{"compound": "wurtzite ZnO", "space_group": "P6₃mc, no. 186", "system": "Mg_Zn-V_Zn complex, charge -1, spin 1/2, about Cs symmetry, nucleus: Zn with 4 O at 1.96 to 1.99 Å, 4.81 Å from the atom with the most spin, mean of 2 alike", "method": "HSE06", "remark": "the isotropic part lacks core polarization", "smallest-magnitude principal value of the ⁶⁷Zn hyperfine tensor [MHz]": -0.85, "intermediate-magnitude principal value of the ⁶⁷Zn hyperfine tensor [MHz]": -1.65, "zinc-67 hyperfine interaction along the principal axis of strongest coupling [MHz]": -1.85}